Computed values

orthorhombic YMgO (yttrium magnesium oxide) (Cmce, No. 64), (401)-oriented surface; DFT-r2SCAN; surface energy γ 0.9 J/m2
orthorhombic NbWO₄ (niobium tungsten oxide) (Pbcn, No. 60), (001)-oriented surface; DFT-r2SCAN; surface energy γ 1.3 J/m2
rhombohedral KNb₃Mo₂O₁₄ (potassium niobium molybdenum oxide) (R3̄m, No. 166), (0001)-oriented surface; DFT-r2SCAN; surface energy γ 0.3 J/m2
cubic Ni-Rh-Al compound NiRhAl₂ (Fm3̄m, No. 225), (110)-oriented surface, no spin; DFT-PBEsol; surface energy γ 1.7 J/m2
tetragonal MgBeSn₂P₄ (magnesium beryllium tin phosphide) (I4̄, No. 82), (001)-oriented surface; DFT-r2SCAN (remark: may be polar); surface energy γ 1.0 J/m2
trigonal KBiTeO₆ (P312, No. 149), (0001)-oriented surface; DFT-r2SCAN; surface energy γ 0.3 J/m2
monoclinic BaGa₄O₇ (barium gallium oxide) (C2/c, No. 15), (001)-oriented surface; DFT-r2SCAN; surface energy γ 1.0 J/m2
Li2Sc2Zr5N8 (P3m1), (0001) surface; DFT-PBEsol; surface energy γ 0.5 J/m2
GaAl4N5 (P21), (100) surface; r2SCAN+rVV10; surface energy γ 2.6 J/m2
trigonal BaSb₂O₆ (barium metaantimonate) (P3̄1m, No. 162), (0001)-oriented surface; DFT-r2SCAN; surface energy γ 0.8 J/m2
orthorhombic ordered In₀.₇₅Ga₀.₂₅N (Pmn2₁, No. 31), (210)-oriented surface; DFT-r2SCAN; surface energy γ 1.5 J/m2
tetragonal ordered TiCuGe₀.₅Si₀.₅ (I4mm, No. 107), (114)-oriented surface; DFT-r2SCAN; surface energy γ 1.9 J/m2
cubic KMoO₃ (potassium molybdenum oxide) (Pm3̄m, No. 221), (110)-oriented surface; r2SCAN+rVV10; surface energy γ 1.4 J/m2
cubic RhIrP (rhodium iridium phosphide) (Fm3̄m, No. 225), (100)-oriented surface; DFT-r2SCAN; surface energy γ 2.0 J/m2
Nb3TeS3 (P63/m), (10-10) surface; r2SCAN+rVV10; surface energy γ 0.7 J/m2
pyrochlore Y2Ge2O7 (Fd-3m), (331) surface; DFT-PBEsol (remark: may be polar); surface energy γ 1.5 J/m2
cubic CuTcO₄ (copper technetium oxide) (P4̄3m, No. 215), (221)-oriented surface; r2SCAN+U+rVV10; surface energy γ 0.5 J/m2
tetragonal RbCaAs (rubidium calcium arsenide) (P4/nmm, No. 129), (001)-oriented surface; r2SCAN+rVV10; surface energy γ 0.3 J/m2
wurtzite GaAs (P63mc), (21-30) surface; DFT-r2SCAN; surface energy γ 0.6 J/m2 [measured: GaAs (zinc-blende, F-43m): surface energy 0.86 J/m² ((110) face)]
trigonal InSb₂Se₆ (P3̄1m, No. 162), (0001)-oriented surface; r2SCAN+rVV10; surface energy γ 0.2 J/m2
orthorhombic GdTi₄C₂O₄ (Cmcm, No. 63), (001)-oriented surface; DFT-r2SCAN; surface energy γ 1.9 J/m2
NaHf2N3 (P63/mmc), (0001) surface; DFT-r2SCAN (remark: perhaps lowered by a distortion); surface energy γ 1.9 J/m2
Lu2CuAl3 (R-3m), (10-14) surface; DFT-r2SCAN; surface energy γ 1.6 J/m2
GeSClF (Pna21), (021) surface; DFT-r2SCAN; surface energy γ 0.0 J/m2
hexagonal Ti₈Ga₅N₄ (titanium gallium nitride) (P6̄m2, No. 187), (0001)-oriented surface; DFT-PBEsol; surface energy γ 1.3 J/m2
triclinic TaNb₃₈O₄₀ (tantalum niobium oxide) (P1, No. 1), (120)-oriented surface; DFT-r2SCAN; surface energy γ 1.7 J/m2
tetragonal Nb₃S₅ (niobium sulfide) (P4₂/n, No. 86), (100)-oriented surface; DFT-r2SCAN; surface energy γ 0.4 J/m2
Rh2Ir7HgSn8Bi2 (R-3m), (0001) surface; DFT-r2SCAN; surface energy γ 0.3 J/m2
tetragonal AgAu₂TaTe₄ (silver gold tantalum telluride) (P4̄2m, No. 111), (110)-oriented surface; r2SCAN+rVV10; surface energy γ 0.6 J/m2
rutile SnO2 (P42/mnm), (110) surface; DFT-r2SCAN; surface energy γ 1.4 J/m2
HfNi2Pt (P4/mmm), (111) surface, no spin; DFT-r2SCAN; surface energy γ 2.1 J/m2
triclinic NaMgAl₁₃Te₂₀ (sodium magnesium aluminum telluride) (P1, No. 1), (11̄0)-oriented surface; r2SCAN+rVV10; surface energy γ 0.3 J/m2